Calculated properties

DFT-r2SCAN predicts that the (10-11) facet of CdO (cadmium monoxide) (space group No. 194) (8.2 Å thin film) has a surface energy of 1.05 J/m². Measurements on CdO (Fm-3m) find a mean surface energy of 0.5 J/m² (rough surface enthalpy from heat of dissolution of powder, heat of solution calorimetry).
MS-PBEl gives Sn3Mg4Ca (space group No. 123) (remark: doubtful: it includes the strain energy of another functional's geometry) a formation energy of -0.30 eV per atom.
DFT-PBEsol predicts that Zn2AuCa (space group No. 63) has a lowest optical phonon at the zone centre (negative if imaginary) of 62.90 cm⁻¹.
DFT-r2SCAN predicts that Ti2NbSb (space group P4/mmm) has a lattice constant a of 3.482 Å, a lattice constant c of 5.973 Å, a density of 7.117 g/cm³, a mean distance to the nearest neighbour of 2.870 Å and a shortest distance between two atoms of 2.860 Å.
DFT-HSE06 predicts that SnGe7Te4 (space group No. 8) has a theoretical band gap of 0.00 eV.
DFT-HSE06 gives the Ba_Sr defect in Cu2LaSrAs2 (space group No. 164) (1 in every 4 substituted) a density of states within about 0.4 eV of the Fermi level of 0.304 states/eV per atom.
PBEsol+D3(BJ) predicts that Sn2GeSi(110) surface (space group No. 122) (d_slab = 8.6 Å, hydrogen termination) has an electron affinity of 3.59 eV.
DFT-r2SCAN predicts that the neutral Vac_Sn defect in Sn3Cu2Au (space group No. 167) (24 atoms/cell) has a density of states within about 0.4 eV of the Fermi level of 0.347 states/eV per atom.
DFT-PBEsol predicts that the (100) surface of MoFePtNi (space group I-4m2) (7.2 Å film) has a surface energy of 2.81 J/m².
DFT-r2SCAN gives the Pt_Pd defect in SnCu2Pd2 (space group No. 12) (1 in every 12 substituted) a substitution energy of 0.00 eV.
DFT-r2SCAN gives Hg5Mn2(100) surface (space group No. 127) (9.7 Å thin film) a mean distance to the nearest neighbour of 2.849 Å, a distance between the film's outermost nuclei of 9.270 Å and a shortest distance between two atoms of 2.781 Å.
DFT-r2SCAN gives the neutral Vac_Mn defect in AuMn2N (space group No. 166) (28 atoms/cell) a mean outward shift of the defect site's first shell of neighbours of 0.156 Å and a largest shift of a host atom of 0.159 Å.
DFT-PBEsol gives the (010) surface of La3FeAu (space group C2/m) (3.8 Å film) a surface energy of 0.82 J/m².
DFT-PBEsol gives FeIrGa (space group P-62m) a transverse speed of sound in a polycrystal of 2.284 km/s and an elastic Debye temperature of 320.8 K.
rVV10 gives TaSn4S7Se3 (space group P3m1) a density of states within about 0.4 eV of the Fermi level of 0.214 states/eV per atom.
DFT-r2SCAN predicts that Rh3Ti(10-11) surface (space group No. 194) (9.5 Å thin film) has a density of states within about 0.2 eV of the Fermi level of 0.874 states/eV per atom.
r2SCAN+rVV10 gives the neutral Vac_Pt defect (site 3 of 5) in Pt12CrTi3 (space group No. 123) (32 atoms/cell) a density of states within about 0.4 eV of the Fermi level of 0.560 states/eV per atom, a spin polarisation near the Fermi level of 29.98 %, a net spin moment of the cell of 7.028 μB and a largest spin moment on one atom of 3.525 μB.
DFT-PBEsol gives the neutral Hf_Sc defect in Pt6HfSc (space group No. 123) (32 atoms/cell) a density of states within about 0.4 eV of the Fermi level of 0.393 states/eV per atom.
DFT (LDA) gives Mo2WNb(110) surface (space group No. 216) (9.0 Å thin film) a work function of 4.83 eV.
DFT-PBEsol gives the (100) surface of ScBiS3 (space group P21/m) (6.1 Å film) a theoretical band gap of 1.69 eV.
DFT-r2SCAN gives Sc3HfSn2C2 (space group P3m1) a lattice constant a of 3.363 Å and a lattice constant c of 14.68 Å.
DFT-PBEsol gives the Cd_Ag defect (site 1 of 3) in Ag3CsF6 (space group No. 1) (1 in every 9 substituted) a substitution energy of -2.72 eV.
DFT-HSE06 predicts that the neutral Vac_Ta defect in Al3PtTa2 (space group No. 166) (24-atom supercell, referenced to the pure elements) (remark: doubtful: it includes the strain energy of another functional's geometry) has a formation energy of 3.73 eV.
rev-vdW-DF2 gives a neutral Mo vacancy (site 4 of 4) in Mo4S5Se3 (space group P3m1) (36-atom cell, from the pure elements) a formation energy of 5.49 eV.